Calculated properties

## the gas-phase dissociative electron attachment e⁻ + Ni(CO)3(PF3) → Ni(CO)3⁻ + PF3
ωB97M-V//ωB97X-D3(BJ) results
remark: not checked against measurements
thermochemical threshold Eth(0 K): 0.18 eV

## electron-induced dipolar dissociation of gaseous SnOCl2 into O⁻ and SnCl2⁺
CCSD(T)//ωB97X-D3(BJ) results
remark: not checked against measurements
thermochemical threshold Eth(0 K): 11.00 eV

## gas-phase dissociative ionization e⁻ + ZnMe2(PH3) → ZnMe(PH3)⁺ + CH3 + 2 e⁻
PBE0-D3(BJ)//ωB97X-D3(BJ) results
remark: not checked against measurements
thermochemical threshold Eth(0 K): 8.33 eV

## the gas-phase dissociative ionization e⁻ + WMe → W + CH3⁺ + 2 e⁻
ωB97M-V//ωB97X-D3(BJ) results
remark: not checked against measurements; a ground state's spin is unsure
thermochemical threshold Eth(0 K): 12.44 eV

## gas-phase ion-pair formation e⁻ + AlH(NMe2) → Al(NMe2)⁺ + H⁻ + e⁻
r2SCAN-D4//ωB97X-D3(BJ) results
remark: not checked against measurements
thermochemical threshold Eth(0 K): 9.02 eV

## gas-phase dissociative electron attachment e⁻ + AlPhCl2 → AlPhCl + Cl⁻
CCSD(T)//ωB97X-D3(BJ) results
remark: not checked against measurements
thermochemical threshold Eth(0 K): 1.62 eV

## dissociative electron ionisation of isolated HfCl2(NH2)2 (products: HfCl2(NH2), NH2⁺, 2 e⁻)
B2GP-PLYP-D3(BJ)//ωB97X-D3(BJ) results
remark: not checked against measurements
thermochemical threshold Eth(0 K): 15.71 eV

## dissociative electron ionisation of isolated AlH2(PH3) (products: AlH2, PH3⁺, 2 e⁻)
CCSD(T)//ωB97X-D3(BJ) results
remark: not checked against measurements
thermochemical threshold Eth(0 K): 10.38 eV

## the gas-phase ion-pair formation e⁻ + InH2(PH3) → InH2⁻ + PH3⁺ + e⁻
CCSD(T)//ωB97X-D3(BJ) results
remark: not checked against measurements
thermochemical threshold Eth(0 K): 8.72 eV

## dissociative electron ionisation of isolated ZrF(OH) (products: ZrF, OH⁺, 2 e⁻)
PBE0-D3(BJ)//ωB97X-D3(BJ) results
remark: not checked against measurements; a ground state's spin is unsure
thermochemical threshold Eth(0 K): 18.57 eV

## gas-phase dissociative ionization e⁻ + EtC≡CEt → CH3CH2CCCH2⁺ + CH3 + 2 e⁻, parent molecule: 3-hexyne
PBE0-D3(BJ)//ωB97X-D3(BJ) results
thermochemical threshold Eth(0 K): 10.90 eV

## gas-phase dissociative ionization e⁻ + GaH3(SMe2) → GaH3 + Me2S⁺ + 2 e⁻
PBE0-D3(BJ)//ωB97X-D3(BJ) results
remark: not checked against measurements
thermochemical threshold Eth(0 K): 9.23 eV

## dissociative electron capture by gaseous C2F5Br to give CF2BrCF2 + F⁻, parent molecule: bromopentafluoroethane
r2SCAN-D4//ωB97X-D3(BJ) results
remark: not checked against measurements
thermochemical threshold Eth(0 K): 1.80 eV

## gas-phase dissociative ionization e⁻ + Ru(CO)3(tBu-dad) → Ru(CO)3⁺ + tBu-dad + 2 e⁻, tBu-dad: 1,4-di-tert-butyl-1,4-diazabutadiene
r2SCAN-D4//ωB97X-D3(BJ) results
remark: not checked against measurements
thermochemical threshold Eth(0 K): 10.64 eV

## gas-phase ion-pair formation e⁻ + BMe2(StBu) → BMe(StBu)⁺ + CH3⁻ + e⁻
r2SCAN-D4//ωB97X-D3(BJ) results
remark: not checked against measurements
thermochemical threshold Eth(0 K): 10.02 eV

## gas-phase dissociative ionization e⁻ + Ni(CO)3(SMe2) → Ni(CO)2(SMe2) + CO⁺ + 2 e⁻
B2GP-PLYP-D3(BJ)//ωB97X-D3(BJ) results
remark: not checked against measurements
thermochemical threshold Eth(0 K): 15.59 eV